Q: What does MS0 give for a (100)-oriented tetragonal Cr2As surface (P4/nmm) (7.0 Å thick layer) (remark: doubtful)?
A: The workfunction is 4.2 eV.

Q: What does rev-vdW-DF2 give for a (110)-oriented tetragonal Mg3Pd2In surface (P4/mmm) (8.7 Å thick layer)?
A: The density of electronic states g(E) within roughly 0.2 eV on either side of the Fermi level is 0.477 states/eV per atom.

Task: estimate the r2SCAN meta-GGA result for a (100)-oriented orthorhombic SrZn2Al5 surface (Immm) (10.4 Å thick layer).
Answer: workfunction 3.8 eV

Q: What does PET-OMat-S (machine-learned potential) give for a (110)-oriented tetragonal PtGaAl4 surface (I41/amd) (8.4 Å thick layer)?
A: The surface energy per unit area is 1.1 J/m2.

Task: estimate the DFT (PBEsol) result for a (010)-oriented orthorhombic Hf2Nb2CN2 surface (Imm2) (4.5 Å thick layer).
Answer: calculated band-gap energy 0.0 eV

Task: estimate the r2SCAN+D3(BJ)-ATM result for a Ti dopant on a Sc site (next to 6 Cl) in rhombohedral Sc7BCl12 (R-3) (substitution level 1/14).
Answer: largest local magnetic moment (spin contribution) 1.674 μ_B

Q: What does mBEEF give for a neutral vacant Se site in monoclinic Sc4AuSeS2 (P2/m) (32-site supercell)?
A: The density of electronic states g(E) within roughly 0.4 eV on either side of the Fermi level is 0.569 states/eV per atom.

Q: What does r2SCAN meta-GGA give for a neutral Mg-on-Cd antisite defect (site 1 of 2) in trigonal MgCd2Zn3Se6 (P3m1) (36-site supercell)?
A: The average nearest-neighbor outward relaxation at the defect site is -0.076 Å and the largest displacement of a host atom is 0.079 Å.